Simulation summary

We ran PBE0@PBE on a sheet of Hf<sub>3</sub>S<sub>4</sub>Se<sub>2</sub> (uniaxial strain of -1% in the sheet plane, transverse to the shortest primitive vector) and found that its ionisation energy is 6.8 eV.

We ran PBE on WMoSi<sub>4</sub> (No. 141) (remark: doubtful: it includes the strain energy of another functional's geometry) and found that its E<sub>form</sub> is -0.4 eV per atom.

We ran r2SCAN on Fe<sub>6</sub>GaSn (No. 187) and found that its net magnetic moment μ is 1.8 Bohr magnetons per atom.

We ran PBE on rhombohedral double perovskite Ba<sub>2</sub>BiTaO<sub>6</sub> and found that its ρ<sub>calc</sub> is 7.831 g/cm3, its average nearest-neighbor distance ⟨d<sub>NN</sub>⟩ is 2.190 Å, its unit-cell edge length a is 6.141 Å, its c is 14.82 Å and its shortest Bi nearest-neighbor distance is 2.367 Å.

We ran r2SCAN on HfWN<sub>2</sub> (No. 187) ([1-100] axis strained uniaxially by -1.5%) and found that its ⟨ε<sub>⊥</sub>⟩ is 0.509 %.

We ran PBE on cubic SrHfO<sub>3</sub> (No. 221) (remark: doubtful) and found that its orientationally averaged effective hole mass (harmonic average) is 1.265 m_0.

When Al2AsSb (P-4m2) is calculated with RPBE+D3, the E<sub>form</sub> is -0.3 eV per atom.

We ran PET-OMat-S (machine-learned potential) on Cu<sub>2</sub>PbO<sub>2</sub> (No. 15) (+3.38% [001]/[010] shear strain) and found that its energy relative to the unstrained structure is 1.267 meV atom⁻¹ and its stress in shear is 0.738 GPa.

When SnGe<sub>5</sub>N<sub>8</sub> (No. 6) ((001) in-plane biaxial strain of -3.6%, no out-of-plane cell relaxation) is calculated with r2SCAN, the energy relative to the unstrained structure is 42.04 meV atom⁻¹ and the mean in-plane stress (negative in compression) is -14.25 GPa.

When ZrCd<sub>2</sub> (No. 227) is calculated with PBEsol, the mean density of states in a window of roughly ±0.2 eV centred on E<sub>F</sub> is 1.346 states/eV per atom, the Voigt–Reuss–Hill shear modulus is 46.26 GPa, the VRH-averaged elastic modulus E is 119.8 GPa, the elastic modulus C<sub>11</sub> is 156.5 GPa, the elastic modulus C<sub>12</sub> is 68.00 GPa and the elastic modulus C<sub>44</sub> is 47.66 GPa.

We ran PBEsol on HfTi<sub>2</sub>VO<sub>8</sub> (No. 65) and found that its largest local spin magnetic moment μ<sub>spin</sub> is 0.686 μB.

We ran PBE on ω-Nb (P6/mmm) and found that its ⟨v<sub>F</sub>⟩ is 4.485 10⁵ m/s, its elastic modulus C<sub>11</sub> is 253.6 GPa, its elastic modulus C<sub>12</sub> is 141.6 GPa, its elastic modulus C<sub>13</sub> is 88.17 GPa, its elastic modulus C<sub>33</sub> is 362.5 GPa and its elastic modulus C<sub>44</sub> is -5.80 GPa.

We ran PET-MAD-S 1.6 (machine-learned potential) on LaRu<sub>4</sub>P<sub>12</sub> (No. 204) ([001] axis strained uniaxially by +1%) and found that its energy relative to the unstrained structure is 1.248 meV atom⁻¹ and its uniaxial tensile stress (negative in compression) is 2.529 GPa.

We ran SevenNet-l3i5 (machine-learned potential) on Ti<sub>6</sub>VSiC<sub>4</sub> (No. 187) (under biaxial strain of +2% in the (10-10) plane) and found that its energy relative to the unstrained structure is 9.315 meV atom⁻¹ and its mean in-plane stress (negative in compression) is 5.977 GPa.

When GeSi<sub>3</sub>C<sub>3</sub>Sn (No. 156) ([1-100] axis strained uniaxially by +1%) is calculated with revPBE+D3(BJ), the mean density of states in a window of roughly ±0.2 eV centred on E<sub>F</sub> is 0.153 states/eV per atom.

We ran PBE+D3(BJ) on SnSeTe (No. 164) and found that its mean atomic volume is 28 A^3/atom.